| compound | space group | system | method | remark | result |
|---|---|---|---|---|---|
| bare (10-10) face of GaN | - | C atom (in CH3AlCl; bonded to 3 H and Al) of reacted AlMe2Cl (split into CH3AlCl (on Ga and N) and CH3 (on Ga)), adsorbate coverage of 1.01 per nm² | PBEsol ΔSCF on r2SCAN+rVV10 geometries | its lab check passed, but had no case like this; other products may be lower | C 1s core ionization energy (relative to the vacuum level of the surface with no adsorbate, calibrated using one experimental peak) 288.53 eV |
| the reaction SiI2N(CH3)2* → SiIN(CH3)2* + I* on Si-terminated Mo5Si3(110) | - | - | harmonic transition-state theory on optB88-vdW//rev-vdW-DF2 | the same calculation in rev-vdW-DF2 missed its lab check on barriers | log10 k<sub>f</sub>(200 °C) in s⁻¹ 11.4; log10 k<sub>f</sub>(300 °C) in s⁻¹ 11.6; log10 k<sub>f</sub>(400 °C) in s⁻¹ 11.8; log10 of the reverse rate coefficient in s⁻¹ per surface site at 300 °C, for unit coverages of the reacting species 1.6 |
| cyclopentadienyl tris(dimethylamido)zirconium on clean Ru(0001) | - | associative (non-dissociative) adsorption at 0.99 nm⁻² | vdW-DF2 | partly dissociated, with a bond stretched by over 18% | shortest bond length between an Zr atom of the adsorbate and an Ru atom of the surface 2.82 angstrom |
| (2×1) Si<sub>0.5</sub>Ge<sub>0.5</sub>(100) with one hydrogen atom chemisorbed on each atom of the surface dimers | - | etch step (*Si)GeH3 → *SiH + GeH2(g) (GeH2 leaving; once the site has reacted with 2 H2), Ge site with initial bond lengths Ge–H 1.53, 1.53, 1.54 Å and Ge–Si 2.40 Å, 1.53 and 2.40 Å bonds cleaved, 1.22 nm² cell | rev-vdW-DF2//r2SCAN+rVV10 | r2SCAN+rVV10 missed its lab check on barriers; a lower path may exist; one random arrangement of the alloy; the products lie above the transition state; the saddle covers only part of the step | kinetic barrier 1.27 eV; effective barrier (largest energy rise from an earlier to a later state along the pathway, including desorption) 1.78 eV |
| Hf(NH)F₂(ads) → HfNF₂(ads) + H(ads) on HfN(100) with mixed Hf/N termination | - | - | optB88-vdW//rev-vdW-DF2 | this method puts whole depositions too far uphill | ΔE of reaction with adsorbates at infinite separation 0.02 eV |
| (101) surface of α-cristobalite SiO<sub>2</sub> with a single-silanol density of 4.9 nm⁻² | - | C atom (in C4FeO4; bonded to O and Fe; one of 4 alike) of the adsorbed product of the step Fe(CO)5 → Fe(CO)4* + CO, adsorbate coverage of 0.61 per nm² | r2SCAN ΔSCF on r2SCAN+rVV10 geometries | not checked against measurements; the product may have lower forms; less sure, as electrons probably drifted into a level that the hole pulls down | core-level C 1s binding-energy shift (relative to C bonded to O and Fe in gaseous Fe(CO)5, a mean over 5 such atoms) -1.53 eV; final-state (screening) part of the C 1s shift (relative to C bonded to O and Fe in gaseous Fe(CO)5, a mean over 5 such atoms) -0.84 eV |
| a-In-Zn-O (cation ratio In:Zn = 1:3) | - | O atom (bonded to 1 In and 2 Zn; to 1 In and 3 Zn without the defect; 3.80 Å from the defect) at interstitial H (charge +1; as a hydroxyl; nearest metals Zn at 2.3 Å, Zn at 2.4 Å, Zn at 2.5 Å, Zn at 2.8 Å and In at 3.3 Å) | HSE06 on r2SCAN geometries | such values missed their lab check; a learned potential made the glass; includes a lasting rearrangement of the glass; the sign means little, as η is near 1 | ¹⁷O quadrupolar coupling constant C_Q -3.92 MHz |
| ZrHfO<sub>4</sub> | Pc | O vacancy neighboring a Si substitutional on Hf, polar orthorhombic phase, Hf and Zr in alternate (001) planes, charge +1, spin 1/2, on the O site with 2 Hf and 2 Zr at a mean 2.19 Å, about C1 symmetry, nucleus: Hf with 7 O at 2.07 to 2.26 Å, 3.77 Å from the atom with the most spin | DD-PBE0 on HSE06 geometries | this charge is never the stable one | local spin population from Voronoi analysis 0.004 electrons |
| zinc-blende GaAs | F-43m | Se substitutional on As neighboring a N substitutional on As, charge 0, spin 1/2, about Cs symmetry, nucleus: Ga with 4 As at 2.45 to 2.47 Å, 7.61 Å from the atom with the most spin, mean of 2 alike | DD-PBE0 on HSE06 geometries | this charge is never the stable one; the cell is far too small for this state | local spin population from Voronoi analysis 0.016 electrons |
| solid Co(tmeda)(C4H14NSi2)2 (C4H14NSi2 has SMILES C[SiH](C)[N-][SiH](C)C) | - | molecular crystal, space group P21/c, 4 formula units per primitive cell | r2SCAN-D4//rev-vdW-DF2 | the same calculation in rev-vdW-DF2 missed its lab check on differences between like compounds | magnitude of the static lattice energy (vibrations neglected) 125.0 kJ mol⁻¹; ΔH<sub>subl</sub> at 298 K (est., static energy less 2RT) 120.0 kJ mol⁻¹; D4 contribution to ΔE<sub>sub</sub> (static) 83.5 kJ mol⁻¹ |
| Cu | Fm-3m | platinum impurity atom on the (100) facet, Pt atom adsorbed at the step, Pt–Pt spacing 7.6 Å along it, steps running along [011] between 11.4 Å terraces on non-reconstructed vicinal (9 -1 1) | PBEsol | converged only to about 0.04 eV | work-function shift Δφ with respect to the clean surface 0.13 eV |
| wurtzite AlN | - | Mg substitutional on Al neighboring a Hf substitutional on Al, charge +1, spin 1/2, about Cs symmetry, nucleus: Hf with 5 N at 2.01 to 2.92 Å, part of the defect, 5.03 Å from the atom with the most spin | HSE06 | the isotropic part lacks core polarization | ¹⁷⁷Hf principal hyperfine coupling constant (smallest in magnitude) 4.15 MHz; ¹⁷⁷Hf HFC principal value A<sub>ii</sub> (second largest in magnitude) 4.16 MHz; principal component of A(¹⁷⁷Hf) with the largest absolute value 5.93 MHz |
| amorphous In-Zn oxide (In:Zn = 1:2) | - | O atom (of a hydroxyl; neighbours Zn at 1.92 Å (which has 4 O), In at 2.14 Å (4 O); H at 0.984 Å; 0.98 Å from the defect) at interstitial H (charge -1; as a hydroxyl; nearest metals Zn at 2.4 Å, Zn at 2.4 Å, In at 2.6 Å, In at 2.7 Å and Zn at 2.7 Å) | r2SCAN ΔSCF | a learned potential made the glass; it may ionize in a larger cell; metals trap two of the electrons, and in HSE06 such forms are almost never as stable as charge +1; includes a lasting rearrangement of the glass; without the cell's charged background, about 0.2 eV higher per unit of positive charge | O 1s BE shift vs. mean O BE of the defect-free film 1.38 eV |
| 4H-SiC | - | vanadium substitutional on Si neighboring a Mg substitutional on Si, 4H polytype, charge +1, spin 1, on the hexagonal site of Si and the quasi-cubic site of Si, about Cs symmetry, nucleus: V with 4 C at 1.82 to 1.97 Å, part of the defect, 3.82 Å from the atom with the most spin | HSE06 | transition-metal guests' couplings missed their lab check | Fermi contact contribution to the ⁵¹V hyperfine coupling 2.40 MHz; b(⁵¹V) (A<sub>∥</sub> = a + 2b) 0.72 MHz |
| bare TiO<sub>2</sub>-terminated tetragonal SrTiO<sub>3</sub>(001) after adsorption of 2.5 HBr per nm² | - | simulation cell with a 1.21 nm² cross-section parallel to the surface | r2SCAN+rVV10 | a rebuilt layer, which a real surface needn't reach | mean q<sub>Bader</sub>(O) before modification, lifted surface O bonded to 2 added H atoms -1.25 e; average Bader atomic charge after the modification, for lifted surface O bonded to 2 of the added H -1.22 e |
| bare monoclinic-phase HfO<sub>2</sub> (-111) substrate | - | C atom (bonded to 3 H and C; 2.1 Å above the adsorbate-free surface's top heavy atom; one of 2 alike) of intact adsorbed SiH3(NiPr2), adsorbate coverage of 0.76 per nm² | HSE06 ΔSCF on r2SCAN+rVV10 geometries | not checked against measurements; at best metastable, as a reacted form is lower | C 1s core-level shift (CLS) from the line of C with bonds to 3 H and to C in gas-phase SiH<sub>3</sub>(NiPr<sub>2</sub>) -0.31 eV |
| the reaction Rh(EtCp)(cod)* → Rh(cod)* + (EtCp)* on Rh(100) | - | cod: 1,5-cyclooctadiene | RPBE//rev-vdW-DF2 | this method puts whole depositions too far uphill; an adsorbed state has a lower form, perhaps behind a barrier | ΔE of reaction with adsorbates at infinite separation -2.15 eV |
| gas-phase dissociation Se(OiPr)2 → Se(OiPr) + OiPr | - | - | PBE0-D3(BJ)//ωB97X-D3(BJ) | not checked against measurements | bond cleavage energy at 0 K 2.35 eV |
| amorphous InGaZnO<sub>4</sub> bearing 6.9 OH groups per square nanometer | - | Cl atom (in Cl2Si; bonded to Si; one of 2 alike) of the adsorbed product of the step O-H* + O-SiCl3* → (O)2SiCl2* + HCl (earlier: SiCl4 binds at O-H and loses Cl as HCl), adsorbate coverage of 0.86 per nm² | HSE06 ΔSCF on r2SCAN+rVV10 geometries | its lab check passed, but had no case like this; one small patch, and a learned potential made the glass; the surface is metastable, as it has a lower form; the product may have lower forms | Cl 2p3/2 core ionization energy (relative to the vacuum level of the surface with no adsorbate, calibrated using one experimental peak) 204.89 eV |
| Pbcn ZrO<sub>2</sub> (010) slab in vacuum (6 cation layers) | - | 1 adsorbed H<sub>2</sub>O per face per 26 Å² surface unit cell, indices based on a 5.0 × 5.6 × 5.2 Å unit cell | HSE06 on r2SCAN+rVV10 geometries | not checked against measurements; the Pbcn crystal isn't quite a minimum; it may have no barrier to the lower form; sensitive to the arrangement of H; only metastable; the k-mesh can miss a band edge | two-surface average ionization energy (IE) 8.23 eV; E<sub>ea</sub> averaged over the two sides 2.27 eV; calculated E<sub>g</sub> (counting any surface states) 5.96 eV |
| clean InAs(001)-β2(2×4) | - | reaction Zn(CH3)2(g) → ZnCH3* + CH3* (dissociative adsorption; ZnCH3 goes to the As atom and CH3 to the In atom) at a threefold atom at the trench's edge and the dimer atom that it bears (bare In and bare As), 2.96 nm² cell | HSE06-D3(BJ)//r2SCAN+rVV10 | not checked against measurements | E<sub>ads</sub> of the unreacted molecule (negative = bound) -0.96 eV; reaction energy ΔE, separated reactants → product -1.17 eV |
| transition state of the gas-phase oxidative addition Rh(MeCp) + CH3CH2I → Rh(C2H5)(MeCp)I | - | triplet PES | ωB97X-D3(BJ) | - | magnitude of the imaginary wavenumber 220 cm⁻¹; r(Rh–H) for the extra bond linking the two reactants 1.94 angstrom; Mayer bond order of the additional Rh–H bond between the two reactants 0.14; Σq_Hirshfeld (atoms of reactant 1) -0.06 e; α minus β electron population on the first reactant's atoms 1.68 |
| clean Ge(100)-p(2×2) surface with asymmetric dimers | - | O atom (bonded to H and C) of intact adsorbed CF3COOH, adsorbate coverage of 0.78 per nm² | HSE06 ΔSCF on r2SCAN+rVV10 geometries | not checked against measurements | O 1s binding energy shift relative to O bonded to H and C in gas-phase CF<sub>3</sub>COOH -4.00 eV |
| gas-phase ligand metathesis Ir(acac)(CO)<sub>2</sub> + TiCl<sub>4</sub> → IrCl(CO)<sub>2</sub> + Ti(acac)Cl<sub>3</sub> | - | acac: acetylacetonate | ωB97X-D3(BJ) | - | reacting Ir-O bond length in reactant 1 2.04 angstrom; Mayer bond index for the Ir-O bond that reacts in the first reactant 0.94; atomic charge of Ir in the first reactant from Hirshfeld population analysis 0.09 e; length of the reacting Ti–Cl bond in the second reactant 2.16 angstrom; Mayer bond order of the second reactant's reacting titanium–chlorine bond 1.20; Hirshfeld partial charge on the Ti atom of the second reactant 0.42 e |
| aqueous-phase scission of the gallium–oxygen bond in GaF<sub>2</sub>(H<sub>2</sub>O)-OGa(OH)<sub>2</sub>(H<sub>2</sub>O) (a molecular model for Ga<sub>2</sub>O<sub>3</sub>) by the F⁻ ion | - | 3 extra explicit H2O, [etchant] = 1 M, incoming ligand coordinates to the metal first | ωB97M-V/SMD//B3LYP-D4 | this method missed its lab check; includes the metal's uptake of water; the metal may hold too few waters; forms with a further bridge, which can be much lower, were left out | electronic energy of the reactant complex relative to the isolated reactants -117.2 kJ mol⁻¹; ΔE<sub>el</sub> of the intermediate vs. separated reactants (scissile bond intact, new non-aqua ligand on the metal) -133.6 kJ mol⁻¹; electronic energy ΔE of the product complex referenced to the free reactants -115.4 kJ mol⁻¹ |
| cubic rocksalt (B1) GaN with beryllium and zirconium substituting 8.33% and 8.33% of the cations, respectively | - | cell and ions relaxed to zero stress, single Ga<sub>40</sub>Be<sub>4</sub>Zr<sub>4</sub>N<sub>48</sub> SQS cell | PBEsol | the same calculation in r2SCAN+rVV10 missed its lab check | relative energy (wurtzite phase = 0) 668.9 meV per formula unit |
| TiSi2 | Cmcm | Ir migration by the vacancy mechanism, on Ti's site, paired with a vacancy of Ti, axes a < c < b | PBEsol on r2SCAN geometries | not checked against measurements; activation energies built on it missed their lab check | migration energy along [100] 4.25 eV; upper-bound migration barrier for diffusion in the (010) plane 4.76 eV; upper bound on the barrier to 3D long-range migration, E<sub>m</sub> 6.43 eV; maximum saddle-point energy of the dopant-moving jumps, with the lowest dopant–vacancy pair as zero 4.27 eV |
| a-In-Ga-O (cation ratio In:Ga = 2:1) | - | O atom (bonded to 4 In at 2.07 to 2.28 Å), melt-quench model no. 6, without defects | r2SCAN with semicore states | such values missed their lab check; a learned potential made the glass | ¹⁷O quadrupolar coupling constant C_Q -3.16 MHz |
| Cl/Si(100)-(2×1) (two Cl per dimer, one on each atom) | - | one impact of a neutral 50 eV Xe atom, θ<sub>i</sub> = 0°, b = 1.91 Å from Si at −1.2 Å and 0.14 Å from Si at −2.5 Å relative to the top, T<sub>slab</sub> = 0 K, at max force on the projectile | r2SCAN molecular dynamics | the slab is thin for this impact; one trajectory, not a mean | depth z of the projectile (z = 0 at the topmost host atom, z > 0 below) 0.93 angstrom |
| amorphous In-Ga-Zn oxide (In:Ga:Zn = 3:2:1) | - | O atom (bonded to 3 In at 2.04 to 2.10 Å), defect-free, quenched sample 5 | r2SCAN with semicore states | such values missed their lab check; a learned potential made the glass | ¹⁷O quadrupolar coupling constant C_Q 5.27 MHz |
| β-Si3N4(10-10) with 4.5 NH2 and 4.5 NH per nm² | - | etch step (*N)2Si(OH)2 + H2O(g) + H2O(g) → (*N)Si(OH)3 + *NH + H2O(g) (H2O breaking the Si-N back bond, with a second H2O as the proton's relay; once the site has reacted with 1 H2O), 1.32 nm² cell | HSE06-D3(BJ)//r2SCAN+rVV10 with a ωB97M-V cluster correction | r2SCAN+rVV10 missed its lab check on barriers | intrinsic activation barrier (referenced to the adsorbed reactants) 2.82 eV; ΔE‡ measured from the separated reactants 1.47 eV; ΔE‡_rev (adsorbed products → TS) 2.18 eV |
| a-In-Zn-O (cation ratio In:Zn = 2:1) | - | In atom (neighbours O at 2.08, 2.14, 2.14, 2.19, 2.26 and 2.33 Å; nearest metal Zn at 3.04 Å; 3.87 Å from the defect) at an O vacancy with one H 3.1 Å away (charge 0; as H on metal; the missing O was bonded to 3 In and 1 Zn; the metals nearest to the vacant site are In at 1.8 Å, In at 2.2 Å, In at 2.2 Å, In at 3.4 Å and In at 3.5 Å) | r2SCAN | a learned potential made the glass; the structure isn't a minimum in HSE06; this form is never the stable one in HSE06 | integrated s spin density within the atom's PAW sphere -0.001 electrons; l = 1 projected spin population in the atom's PAW augmentation sphere -0.001 electrons; d-orbital spin population in the atom's PAW sphere 0.000 electrons |